DFT results

PtSb₂ (P31m), at the lattice parameters of PtBi₂ by r2SCAN+rVV10 → electronic DOS in a window of about ±0.4 eV centered on the Fermi energy 0.414 states/eV per atom
FeCo2Si6 (P-3m1), +1% uniaxial strain along [0001] by DFT-PBEsol → mean lateral strain ε_lat -0.338 %
CuO₆Pb₂Te (I4/m) by r2SCAN+rVV10 → magnetic moment 0.10 μB/atom
Mo₂S₂SeTe (P3m1), uniaxial strain ε = -1% along [112̄0] by rev-vdW-DF2 → mean lateral strain ε_lat 0.200 %
RbCdF3 (Pm-3m), -0.75% biaxial strain in the (110) plane by RPBE → theoretical band gap E_g 3.23 eV
ordered AlP₀.₂₅As₀.₇₅ (Pmm2), (001) in-plane biaxial strain of +2.25% by GFN1-xTB (tight binding) → strain energy 5.324 meV/atom, mean in-plane stress σ_∥ (positive = tensile) 1.697 GPa
Li₂NbO₆Ta (R3̄), (0001) in-plane biaxial strain of -1.5% by DFT-PBE → strain component in the direction normal to (0001) 1.081 %
MnNbTaV₃ (R3m), (0001) in-plane biaxial strain of +1% by DFT-PBE → electronic DOS in a window of about ±0.2 eV centered on the Fermi energy 0.513 states/eV per atom, strain energy 2.390 meV/atom, mean in-plane stress σ_∥ (positive = tensile) 2.756 GPa
AsIn₃P₂ (P3m1) by DFT-PBEsol → K_0 63 GPa
Sr2GaTaO6 (I4/m) by DFT-PBEsol → lowest zone-centre optic mode frequency (negative when imaginary) 13.87 cm⁻¹, average high-frequency dielectric constant 4.560, zero-frequency electronic refractive index (directional average) 2.135, refractive index difference n_e − n_o 0.015
VRuN2 (P-6), on the lattice of TaRuN2 by DFT-PBEsol → electronic DOS in a window of about ±0.4 eV centered on the Fermi energy 0.884 states/eV per atom
Ba₂Mn₂OSb₂ (P6₃/mmc), (0001) in-plane biaxial strain of -1% by AM05 → magnetic moment 1.36 μB/atom
Ge₅Pb (I4̄m2) by DFT-r2SCAN → electronic DOS in a window of about ±0.2 eV centered on the Fermi energy 0.060 states/eV per atom
BaCu (P6₃/mmc), (112̄0) in-plane biaxial strain of +2.4% by DFT-PBE → a-axis lattice constant 4.564 Å, lattice constant c 17.05 Å, density 4.415 g/cm³, mean distance to the closest neighbouring atom 2.964 Å, shortest Ba–neighbor distance in the first coordination shell 3.334 Å, longest Ba bond length in the first coordination shell 3.393 Å [experimental value: unstrained BaCu (P63/mmc): a = 4.499, c = 16.25 Å]
Al₃O₆Sc (R3) by SevenNet-l3i5 (machine-learned potential) → formation energy per atom -3.10 eV atom⁻¹
CdHgS2 (P-4m2) by DFT-PBE → a-axis lattice constant 4.219 Å, lattice constant c 5.944 Å, density 5.920 g/cm³, mean distance to the closest neighbouring atom 2.574 Å
C14 Be₂Cr, (101̄0) in-plane biaxial strain of -0.8% by RPBE (remark: doubtful) → electronic DOS in a window of about ±0.4 eV centered on the Fermi energy 0.375 states/eV per atom
Fe6ZnSn (P2/m) by WC → electronic DOS in a window of about ±0.2 eV centered on the Fermi energy 0.719 states/eV per atom, spin polarization near E_F -30.95 %, largest on-site spin moment 2.624 μ_B
AlGa₂In₃N₆ (Cm), under 12 GPa by rev-vdW-DF2 → mean atomic volume 12.7 Å³/atom
Co₂Ni₂Pt (R3m) by SevenNet-l3i5 (machine-learned potential) (remark: without LO-TO splitting) → highest Γ-point phonon frequency 373 cm⁻¹
AlB2-type B₂Hf (P6/mmm), (0001) in-plane biaxial strain of +1.6% by DFT (LDA) → electronic DOS in a window of about ±0.2 eV centered on the Fermi energy 0.106 states/eV per atom, strain energy 9.350 meV/atom, mean in-plane stress σ_∥ (positive = tensile) 9.585 GPa
MoS₃SeW (P3m1), uniaxial strain ε = -1.5% along [11̄00] by PET-OMat-S+D3(BJ) (machine-learned potential) → mean atomic volume 18.0 Å³/atom
C₃Ge₃Si₅Sn (P3m1), uniaxial strain ε = +1% along [0001] by GFN1-xTB (tight binding) → electronic DOS in a window of about ±0.4 eV centered on the Fermi energy 0.109 states/eV per atom, strain energy 1.010 meV/atom, uniaxial stress (tension positive) 1.816 GPa
TaN (P-62m), +3% biaxial strain in the (0001) plane by DFT-PBEsol → strain component in the direction normal to (0001) -1.340 %